TaNbC₂ [#187], neutral Taᵢ, 32-atom supercell by DFT (PBE) => density of states within about 0.4 eV of the Fermi energy 0.384 states/eV per atom
D0c Pt₃Al by DFT (PBE) => density of states within about 0.4 eV of the Fermi energy 0.524 states/eV per atom
Ag₅AuInSn [#24] by r²SCAN+D3(BJ) (remark: doubtful) => density of states within about 0.4 eV of the Fermi energy 0.292 states/eV per atom
C16 Al₂Cu by DFT (LDA) => density of states within about 0.4 eV of the Fermi energy 0.347 states/eV per atom
pyrite-type iridium disulphide by DFT (PBE) => density of states within about 0.4 eV of the Fermi energy 0.666 states/eV per atom
NbCoNiSi₂ [#119] by DFT (PBE) => density of states within about 0.4 eV of the Fermi energy 0.639 states/eV per atom, near-EF spin polarization 3.08 %, largest local spin magnetic moment μ_spin 0.140 μ_B
Ni₄GeSi₃ [#146] by DFT (LDA) => density of states within about 0.4 eV of the Fermi energy 0.366 states/eV per atom
Fe₃Co₁₀Ni [#156] by DFT (PBEsol) => density of states within about 0.4 eV of the Fermi energy 1.204 states/eV per atom, near-EF spin polarization -31.36 %, largest local spin magnetic moment μ_spin 2.130 μ_B
Ag (metallic silver), Au_{Ag}, 1/27 substitution by DFT (r2SCAN) (remark: doubtful) => density of states within about 0.4 eV of the Fermi energy 0.307 states/eV per atom
HfSe₂ (hafnium(IV) selenide), P_{Se} in a sheet, 5.56% P substitution by DFT (PBEsol) => density of states within about 0.4 eV of the Fermi energy 0.229 states/eV per atom
Ti₈Si₇Ge [#10] by DFT (PBE) => density of states within about 0.4 eV of the Fermi energy 0.626 states/eV per atom
NaAg₂ [#227], neutral Vac_{Ag}, 24-atom supercell by DFT (r2SCAN) => density of states within about 0.4 eV of the Fermi energy 0.270 states/eV per atom
CaNi₄PbSi₂ [#187], neutral Si_{Pb}, 32-atom supercell by DFT (r2SCAN) => density of states within about 0.4 eV of the Fermi energy 0.564 states/eV per atom
ZrTiN₂ [#166], vanadium on the Ti site, 25% V substitution by DFT (PBEsol) => density of states within about 0.4 eV of the Fermi energy 0.390 states/eV per atom, near-EF spin polarization 1.56 %, largest local spin magnetic moment μ_spin 0.798 μ_B
HfTaNbC3 [P3m1] by DFT (PBEsol) => density of states within about 0.4 eV of the Fermi energy 0.293 states/eV per atom
In₂GaSb₃ [#156] by RPBE (remark: doubtful) => density of states within about 0.4 eV of the Fermi energy 0.036 states/eV per atom
tetragonal tungsten silicide, -0.5% biaxial strain in the (001) plane by DFT (PBE) => density of states within about 0.4 eV of the Fermi energy 0.140 states/eV per atom
WN [P63mc] by DFT (r2SCAN) => density of states within about 0.4 eV of the Fermi energy 0.639 states/eV per atom
SnPtSe₄ [#164], neutral Ptᵢ, 24-atom supercell by PBE+D3(BJ) => density of states within about 0.4 eV of the Fermi energy 0.234 states/eV per atom
CsOs2O6 [I41/amd], K substituting for Cs, 1 in 4 by DFT (PBE) => density of states within about 0.4 eV of the Fermi energy 0.605 states/eV per atom
PdNiGe [P4/nmm], Co substituting for Ni, 12.5% Co by optB88-vdW => density of states within about 0.4 eV of the Fermi energy 0.234 states/eV per atom
WCrGe₂Si₂ [#38], As_{Si} (next to 3 Cr, 5 Ge and 2 W), 1/12 substitution by DFT (PBE) => density of states within about 0.4 eV of the Fermi energy 0.269 states/eV per atom
HfZr2Ti2N5 [Cm], neutral Ti-on-Zr antisite (site 2 of 2), 30-atom cell by DFT (PBE) => density of states within about 0.4 eV of the Fermi energy 0.393 states/eV per atom
Ti₂CN [#123], B_{C}, 1/8 substitution by DFT (PBEsol) => density of states within about 0.4 eV of the Fermi energy 0.290 states/eV per atom